With PET-MAD-S 1.6 (machine-learned potential), we obtain for RuPtAl2 [Fmm2] a compression modulus of 193 GPa.
Calculations on Cs3Na3As2 [P3m1] with MACE-MPA-0 (machine-learned potential) yield a compression modulus of 9 GPa.
With PET-OMat-S (machine-learned potential), we obtain for Ti5V2 [I4/mmm] a compression modulus of 108 GPa.
With PET-OMAD-S (machine-learned potential), we obtain for LiNbIrGa [F-43m] a compression modulus of 165 GPa.
Calculations on SrBa3Au4 [P3m1] with r2SCAN yield a compression modulus of 21 GPa.
With PET-OMat-S (machine-learned potential), we obtain for Sc3CAs [Cmcm] a compression modulus of 97 GPa.
Calculations on TiNi6Ge6 [P6/mmm] with PBEsol yield a compression modulus of 171 GPa.
With PBEsol, we obtain for CaCe2O4 [Fd-3m] a compression modulus of 98 GPa.
With PET-OMAD-S (machine-learned potential), we obtain for Zr4Ag [C2/m] a compression modulus of 94 GPa.
Calculations on GaN [P42/mnm] with MACE-MPA-0 (machine-learned potential) yield a compression modulus of 137 GPa. As measured, GaN (hexagonal, P63mc) has a bulk modulus of 188 GPa.
Calculations on Zr3AlS [Cmcm] with r2SCAN yield a compression modulus of 123 GPa.
With rVV10, we obtain for ZrTi4Te10 [P-3m1] a compression modulus of 34 GPa.
With PET-OMat-S (machine-learned potential), we obtain for Hf2Co3Si4 [P-3m1] a compression modulus of 140 GPa.
Calculations on HfGeO4 [Pc] with SevenNet-0 (machine-learned potential) yield a compression modulus of 186 GPa. When HfGeO4 (I41/a) is measured, the bulk modulus is 242 GPa.
Calculations on Ta2NbSe4 [Pm] with PET-MAD-S 1.6 (machine-learned potential) yield a compression modulus of 74 GPa.
Calculations on WCr2PtP [P4/mmm] with r2SCAN yield a compression modulus of 125 GPa.
Calculations on Li3Mg [Fm-3m] with PET-OMat-S (machine-learned potential) yield a compression modulus of 18 GPa.
Calculations on Ti3Mo5 [Imm2] with EAM (force field) yield a compression modulus of 187 GPa.
Calculations on NbMoPtAl5 [Pmm2] with PET-OMAD-S (machine-learned potential) yield a compression modulus of 146 GPa.
With PET-MAD-S 1.6 (machine-learned potential), we obtain for Y4N2STe2 [C2/m] a compression modulus of 62 GPa.
Calculations on pyrite-type PtP2 [Pa-3] with r2SCAN yield a compression modulus of 193 GPa.
Calculations on Al2Ge2O7 [C2/m] (at 9 GPa) with MACE-MPA-0+D3(BJ) (machine-learned potential) yield a compression modulus of 205 GPa.
With SevenNet-l3i5 (machine-learned potential), we obtain for AuScTe2 [I-42d] a compression modulus of 50 GPa.
With PBEsol, we obtain for Pt2PdCo3 [P3m1] a compression modulus of 243 GPa.
Calculations on Sn3STe2 [Cm] with PBEsol yield a compression modulus of 43 GPa.
With EAM (force field), we obtain for CoPt4Cu3 [I4/mmm] a compression modulus of 204 GPa.
Calculations on Sr2WTiO6 [C2/m] with HSE06 yield a compression modulus of 197 GPa.
With r²SCAN+D3(BJ), we obtain for C6H8Tl2O4 [P-1] a compression modulus of 27 GPa.
With EAM (force field), we obtain for Fe2CoPd3 [P2/m] a compression modulus of 183 GPa.
Calculations on Ir7In [Fm-3m] with PET-OMAD-S (machine-learned potential) yield a compression modulus of 291 GPa.
With LDA, we obtain for MnAl6Ga2 [P-62m] a compression modulus of 95 GPa.
Calculations on BaMnOsO6 [P-31m] with PET-OMat-S (machine-learned potential) yield a compression modulus of 60 GPa.